formula	symmetry	system	method	remark	result
Chevrel-phase ThMo₆S₈	-	-	HSE06	-	calculated lowest direct bandgap 1.59 eV; calculated energy gap including spin-orbit interaction 1.39 eV
uvarovite (Ca₃Cr₂Si₃O₁₂)	-	-	r²SCAN+U	-	calculated lowest direct bandgap 3.76 eV
Mn₃TaO₈	Immm, #71	-	HSE06	-	net magnetic moment μ 0.00 μB per atom
CdZnSeS	R3m, #160	-	r2SCAN	-	r2SCAN-BTE κl ∥ a at 300 K 5.41 W/m-K; lattice thermal cond. κ_latt ∥ b (T = 300 K, r2SCAN, Boltzmann eq.) 5.41 W/m-K; phonon thermal conductivity along the c axis at 300 K from r2SCAN Boltzmann transport calculations 5.89 W/m-K; phonon mean free path at which the normalized cumulative κL reaches 0.5 (BTE with r2SCAN, T = 300 K) 114.7 nm; isotropic average of the lattice thermal conductivity tensor at 300 K without isotopic disorder (phonon Boltzmann equation, r2SCAN meta-GGA) 5.67 W/m-K; four-phonon contribution to the total scattering rate of heat-carrying phonons at 300 K (BTE, r2SCAN) 22.0 %
Ca₆Sn₂NCl	Fm3̄m, #225	-	r2SCAN	-	atomic volume 26.0 Å³ per atom
Sr6PbFe4O10Br4Cl2	P-4m2	-	r²SCAN+U	-	atomic volume 19.3 Å³ per atom
Sc2NbCo2	Immm	-	r2SCAN	the magnetic order is undecided	net magnetic moment μ 0.00 μB per atom
ZrTeS	C2/m, #12	temperature: 600, bands: hse06, doping: 20	Boltzmann transport with scattering in proportion to the density of states (r²SCAN's bands fitted to HSE06's, with spin-orbit coupling)	-	thermoelectric power for 10²⁰ electrons/cm³ at 600 K assuming a relaxation time inversely proportional to the density of states -32 uV/K; p-type Seebeck coefficient S (10²⁰ cm⁻³, 600 K, DOS-proportional scattering) 69 uV/K
HfTa₄MoAs₆	P3m1, #156	-	r2SCAN	-	bulk modulus 175 GPa
Ba3WC3	P63	-	HSE06	-	calculated lowest direct bandgap 0.57 eV
Sc₂ZnC	P4/nmm, #129	spin-orbit: if heavy	r2SCAN	-	line resistivity at 8 nm linewidth and 300 K (square cross-section, r2SCAN with any spin-orbit coupling correction) 39.2 μΩ·cm
rock-salt YTe	Fm-3m	-	r²SCAN+rVV10, from the optical spectrum	-	ħω_p (Drude) 5.89 eV
Ag₄WO₅	I4̄, #82	-	r²SCAN+U	-	shear modulus G 6 GPa; elastic modulus 18 GPa
LiZnInAsP	Pmm2, #25	-	r2SCAN	-	bulk modulus 63 GPa
Zn₂GaO₂N	Cmc2₁, #36	-	Boltzmann equation in r²SCAN	-	r2SCAN BTE coherent share of κ_lat at 300 K 0.66 %; lattice thermal conductivity anisotropy ratio κ_max/κ_min at 300 K (BTE, r2SCAN) 1.21; minimum over directions of the lattice thermal conductivity κl at 300 K from r2SCAN Boltzmann transport 33.18 W/m-K; average frequency-normalised phonon linewidth at 300 K (Boltzmann transport, r2SCAN) 1.01 %; κl,avg at T = 300 K (r²SCAN) 36.9 W/m-K
TiMoSi₄	Cccm, #66	-	r2SCAN	-	formation enthalpy -0.41 eV per atom
Ba₂SrC₄N₂	P2₁/c, #14	temperature: 900, bands: hse06, carriers: electrons, doping: 19	strained cells' levels (r²SCAN, without spin-orbit coupling)	-	deformation potential constant E1 for electrons 2.2 eV
ThMgAsN	R3̄m, #166	-	HSE06	-	calculated lowest direct bandgap 2.15 eV
Ag₂MgGeS₄	I4̄, #82	-	r2SCAN	-	shear modulus G 16 GPa; elastic modulus 45 GPa
α-magnesium hydride	P4₂/mnm, #136	-	MPB, on r²SCAN with the gap of HSE06	-	minimum waveguide pitch (two guides, λ = 450 nm) 939 nm
LiAl₂TaN₄	Pmn2₁, #31	-	r²SCAN, for one domain at 0 K	-	magnitude of the longitudinal piezoelectric coefficient d33 along c 9.4 pC/N
Zn₂VN₃	Imm2, #44	temperature: 300	Boltzmann equation in r²SCAN	-	κl,avg at T = 300 K (r²SCAN) 36.5 W/m-K; minimum over directions of the lattice thermal conductivity κl at 300 K from r2SCAN Boltzmann transport 32.70 W/m-K; lattice thermal conductivity anisotropy ratio κ_max/κ_min at 300 K (BTE, r2SCAN) 1.32; average frequency-normalised phonon linewidth at 300 K (Boltzmann transport, r2SCAN) 1.07 %; r2SCAN BTE coherent share of κ_lat at 300 K 0.39 %
TiPt₅Hg₂	P4/mmm, #123	-	r2SCAN	-	shear modulus G 58 GPa; elastic modulus 159 GPa
Be2Ge3O8	C2/m	-	r2SCAN	-	decomposition energy (negative if stable) 23 meV atom⁻¹